Compound, Space group, System, Functional, Remark, Result
Sr₂TiTaO₆, Fm3̄m, "La-for-Sr substitution (La(Sr)), 1 in every 8 substituted", DFT (PBEsol), doubtful, substitutional energy 0.12 eV
LaZnGa3, I4mm, "Ge substituting for Ga (5-fold site), 1 in 15", TM, -, D(E) averaged from about 0.4 eV below to about 0.4 eV above EF 0.294 states/eV per atom
La4Pt, I4/m, -, r2SCAN+SOC, -, D(E) averaged from about 0.4 eV below to about 0.4 eV above EF 1.237 states/eV per atom
BaMgZn₂, R3̄m, -, HSE06 hybrid DFT, -, E_form -0.14 eV atom⁻¹
ScGeSe₃, Cmc2₁, "nanosheet, 1-layer", r2SCAN+rVV10, -, D(E) averaged from about 0.2 eV below to about 0.2 eV above EF 0.232 states/eV per atom
Sc₂RuAgC, P4/mmm, "Au-for-Ru substitution (Au(Ru)), 1 in every 6 substituted", DFT (PBEsol), -, substitutional energy 0.41 eV
AuGeAs₂, I4̄2d, "Ga-for-Au substitution (Ga(Au)), 1 in every 8 substituted", r2SCAN+SOC, doubtful: it includes the strain energy of another functional's geometry, substitutional energy -1.07 eV
Ta₃Mo₃S₅NSe₆, -, "nanosheet, distant dopant pair", DFT-LDA, -, D(E) averaged from about 0.4 eV below to about 0.4 eV above EF 0.516 states/eV per atom
Na₂AgAsS₄, I4̄, "(100)-oriented surface, 10.5 Å slab", HSE06 hybrid DFT, -, calculated smallest direct gap 2.693 eV
HfZrCN, I4̄m2, "B-for-C substitution (B(C)), 1 in every 8 substituted", HSE06 hybrid DFT, -, substitutional energy 0.81 eV
Ti₃Co₂Ga₃, P31m, "neutral missing Ga atom (v(Ga)), 24-atom host supercell", HSE06 hybrid DFT, -, D(E) averaged from about 0.4 eV below to about 0.4 eV above EF 0.374 states/eV per atom
Au3Sn2Ge2, C2/m, "(001) surface, 6.2 Å film", rev-vdW-DF2, -, WF 4.28 eV